* cleavage of the Zr–O bond by H₃PO₄ in water for the Zr(OH)₃-OZr(OH)₃ cluster model of ZrO₂, no further explicit waters, etchant at 1 mol/L, a path on which the metal first binds the new group: LC-ωPBE-D3(BJ)/SMD//B3LYP-D4 (remark: this method missed its lab check; the metal has fewer neighbors than in many solids, so may react far more easily than its film; the metal may hold too few waters; ωB97M-V's barriers on metals are below measured ones; forms with a further bridge, which can be much lower, were left out) ΔG‡ at 25 °C (maximum rise in G from the reactants or any prior on- or off-path minimum) 54.2 kJ/mol, log10 of the reaction rate per bond in 1/s from the Eyring equation at 25 °C with 1 M etchant 3.3
* oxidation in aqueous solution of the Si-Si bond in Si(OH)₂-Si on an edge of a ten-silicon-atom cage capped with H, mimicking a (100) face, by H₂O₂ together with F⁻ ions, 3 further explicit waters, etchant at 1 mol/L, its parts already together, an alternative to the lowest path found, multistep oxidation: PBE0-D3(BJ)/SMD//B3LYP-D4 (remark: this method missed its lab check) largest free energy barrier at 25 °C measured from the reactants or any preceding minimum 63.2 kJ/mol
* attack of aqueous HF₂⁻ that breaks the Si–Si bond of the Si cluster model SiH₃-SiH₃, 2 further explicit waters, etchant at 1 mol/L, associative path: LC-ωPBE-D3(BJ)/SMD//B3LYP-D4 (remark: this method missed its lab check) largest free energy barrier at 25 °C measured from the reactants or any preceding minimum 114.5 kJ/mol, log10 of the reaction rate per bond in 1/s from the Eyring equation at 25 °C with 1 M etchant -7.3
* cleavage of the Hf–O bond by aqueous HF₂⁻ in the Hf(OH)₃-OHf(OH)₃ cluster model of HfO₂, no further explicit waters, etchant at 1 mol/L, a path on which the metal first binds the new group: ωB97M-V/C-PCM//B3LYP-D4 (remark: this method missed its lab check; a lower path may exist; the metal has fewer neighbors than in many solids, so may react far more easily than its film; the metal may hold too few waters; with so few waters the barrier may be far off; ωB97M-V's barriers on metals are below measured ones; forms with a further bridge, which can be much lower, were left out) largest free energy barrier at 25 °C measured from the reactants or any preceding minimum 76.9 kJ/mol, log10 of the reaction rate per bond in 1/s from the Eyring equation at 25 °C with 1 M etchant -0.7
* F⁻-mediated splitting of Si(OSiH₃)₂F-OSiH₃ (SiO₂ model cluster) at its Si–O bond under aqueous conditions, 3 further explicit waters, etchant at 1 mol/L, associative path: DLPNO-CCSD(T)/CBS//B3LYP-D4 plus ωB97M-V/SMD solvation (remark: this method missed its lab check; rough, as its top isn't a saddle) largest free energy barrier at 25 °C measured from the reactants or any preceding minimum 78.5 kJ/mol, log10 of the reaction rate per bond in 1/s from the Eyring equation at 25 °C with 1 M etchant -1.0
* the aqueous cleavage of the Si-O bond of Si(C6H5)(OH)2-OSiH3 (a cluster model of a low-k film or a silane's monolayer) by acid hydrolysis with H3O⁺, 3 further explicit waters, etchant at 1 mol/L, an alternative to the lowest path found, direct path with no adduct: ωB97M-V/C-PCM//B3LYP-D4 (remark: this method missed its lab check; probably too high, as the hydronium must stay beside the bond) largest free energy barrier at 25 °C measured from the reactants or any preceding minimum 97.2 kJ/mol
* aqueous cleavage of the Ge-O bond of GeH2(GeH3)-OH (a cluster model of germanium) by acid hydrolysis with H3O⁺, 3 further explicit waters, etchant at 1 mol/L, associative path: r2SCAN-D4/SMD//B3LYP-D4 (remark: this method missed its lab check; rough, as its top isn't a saddle) largest free energy barrier at 25 °C measured from the reactants or any preceding minimum 30.8 kJ/mol, log10 of the reaction rate per bond in 1/s from the Eyring equation at 25 °C with 1 M etchant 7.4
* the aqueous cleavage of the Si-O bond of Si(OH)2F-OSiH3 (a cluster model of SiO2) by H3PO4, 4 further explicit waters, etchant at 1 mol/L, associative path: PBE0-D3(BJ)/SMD//B3LYP-D4 (remark: this method missed its lab check) largest free energy barrier at 25 °C measured from the reactants or any preceding minimum 59.5 kJ/mol, log10 of the reaction rate per bond in 1/s from the Eyring equation at 25 °C with 1 M etchant 2.4
* cleavage of the In–N bond by HF in water for the InCl₂(H₂O)-NHIn(OH)₂(H₂O) cluster model of InN, 3 further explicit waters, etchant at 1 mol/L, a path on which the metal first binds the new group: r2SCAN-D4/SMD//B3LYP-D4 (remark: this method missed its lab check; the metal has fewer neighbors than in many solids, so may react far more easily than its film; the metal may hold too few waters; ωB97M-V's barriers on metals are below measured ones; forms with a further bridge, which can be much lower, were left out) largest free energy barrier at 25 °C measured from the reactants or any preceding minimum 53.6 kJ/mol, log10 of the reaction rate per bond in 1/s from the Eyring equation at 25 °C with 1 M etchant 3.4
* Ge–Ge bond cleavage in Ge(GeH₃)₂(OH)-GeH₃ (Ge cluster model) by H2O, assisted by NH₃, in aqueous solution, 3 further explicit waters, etchant at 1 mol/L, associative path: ωB97M-V/SMD//B3LYP-D4 (remark: this method missed its lab check; ωB97M-V's barriers for Ge and SiGe are far above those from measured etch rates) largest free energy barrier at 25 °C measured from the reactants or any preceding minimum 118.0 kJ/mol, log10 of the reaction rate per bond in 1/s from the Eyring equation at 25 °C with 1 M etchant -7.9, dilute-limit log k at 25 °C (k = second-order Eyring rate constant per bond in M⁻¹ s⁻¹) -7.9
* Si-C scission in SiF₃-C₂H₅ by H₃O⁺-mediated hydrolysis in water, modelling a low-k film before or after plasma exposure, 3 further explicit waters, etchant at 1 mol/L, associative path: r2SCAN-D4/SMD//B3LYP-D4 (remark: this method missed its lab check; probably too high, as the hydronium must stay beside the bond) largest free energy barrier at 25 °C measured from the reactants or any preceding minimum 161.4 kJ/mol, log10 of the reaction rate per bond in 1/s from the Eyring equation at 25 °C with 1 M etchant -15.5
* aqueous-phase silicon–nitrogen bond scission by H₂F₃⁻ in silicon oxynitride modeled as the Si(OSiH₃)₂(NH₂)-NHSiH₃ cluster, 3 further explicit waters, etchant at 1 mol/L, a second alternative to the lowest path found, associative path: r2SCAN-D4/SMD//B3LYP-D4 (remark: this method missed its lab check; ωB97M-V's Si-N barriers are far below those from measured etch rates) largest free energy barrier at 25 °C measured from the reactants or any preceding minimum 44.3 kJ/mol